Computed values

## La₅Si₃O [Fmmm], Sb atom occupying a Si lattice site (9-fold site), 1-in-12 replacement
DFT (r2SCAN) results
a-axis length: 11.70 Å
cell parameter along the b axis: 11.49 Å
c: 14.26 Å
mean distance between the dopant and the closest atom: 3.243 Å
ΔV_atom/V_atom: 1.740 %